With r²SCAN, we obtain for Sr4NiAu [C2/c] a calculated Eg (with SOC) of 0.00 eV. With r²SCAN, we obtain for BaSrPt4 [F-43m] a calculated Eg (with SOC) of 0.00 eV. With r2SCAN+rVV10, we obtain for BiY4AsTe2 [P2/m] a calculated Eg (with SOC) of 0.00 eV. With r²SCAN, we obtain for Y4Pt3Au [Pmm2] a calculated Eg (with SOC) of 0.00 eV. With r²SCAN, we obtain for BaRhPt2In4 [R-3m] a calculated Eg (with SOC) of 0.00 eV. With r²SCAN, we obtain for Pd3Sb2Se2 [C2/m] a calculated Eg (with SOC) of 0.00 eV. Calculations on Hf3Ru2Zn [P4/mmm] with r²SCAN yield a calculated Eg (with SOC) of 0.00 eV. Calculations on Sc6ZnBi2 [P-62m] with r²SCAN yield a calculated Eg (with SOC) of 0.00 eV. With r²SCAN, we obtain for Pt7TiCa2P3 [I-4m2] a calculated Eg (with SOC) of 0.00 eV. With r²SCAN, we obtain for AgPd4Te [P2_1/m] a calculated Eg (with SOC) of 0.00 eV. Calculations on AlTaHf2B8 [P6/mmm] with r²SCAN yield a calculated Eg (with SOC) of 0.00 eV. Calculations on GaSc3K4O8 [R-3m] with HSE yield a calculated Eg (with SOC) of 4.94 eV. Calculations on Bi2Ge3S6 [R3m] with HSE yield a calculated Eg (with SOC) of 0.00 eV. With r2SCAN+rVV10, we obtain for Tl2CsTeSe [P2_1/m] a calculated Eg (with SOC) of 0.00 eV. With HSE, we obtain for SnCuSc [F-43m] a calculated Eg (with SOC) of 0.00 eV. Calculations on Au4AgPt4 [I4/mmm] with r²SCAN yield a calculated Eg (with SOC) of 0.00 eV. With r2SCAN+rVV10, we obtain for IrAg3Br8 [R-3m] a calculated Eg (with SOC) of 0.00 eV. Calculations on MnLiOTe [Pmma] with r²SCAN yield a calculated Eg (with SOC) of 0.00 eV. Calculations on PtNiTi2 [P4/mmm] with r²SCAN yield a calculated Eg (with SOC) of 0.00 eV. With r²SCAN, we obtain for Tl3Lu [Pm-3m] a calculated Eg (with SOC) of 0.00 eV. Calculations on TaVMo2 [P4/mmm] with r²SCAN yield a calculated Eg (with SOC) of 0.00 eV. With r²SCAN, we obtain for CrWV2 [F-43m] a calculated Eg (with SOC) of 0.00 eV. Calculations on Ir3HfSc2 [P4/mmm] with r²SCAN yield a calculated Eg (with SOC) of 0.00 eV. Calculations on TaHfC [Pnma] with r²SCAN yield a calculated Eg (with SOC) of 0.00 eV. With r²SCAN, we obtain for Pt5HfSi [P4/mmm] a calculated Eg (with SOC) of 0.00 eV. With r²SCAN, we obtain for Sn2Fe [I4/mcm] a calculated Eg (with SOC) of 0.00 eV. Calculations on Sn2Ru2LaCa [P4mm] with r²SCAN yield a calculated Eg (with SOC) of 0.00 eV. With r²SCAN, we obtain for PaCu2Tl2S4 [C2/m] a calculated Eg (with SOC) of 0.00 eV. Calculations on MnPd9Sb2 [P4/mmm] with r²SCAN yield a calculated Eg (with SOC) of 0.00 eV. Calculations on SnNiSr [C2/m] with r²SCAN yield a calculated Eg (with SOC) of 0.00 eV. Calculations on CrMo2W [F-43m] with r²SCAN yield a calculated Eg (with SOC) of 0.00 eV. Calculations on AuLa4Ge [Pnma] with r²SCAN yield a calculated Eg (with SOC) of 0.00 eV.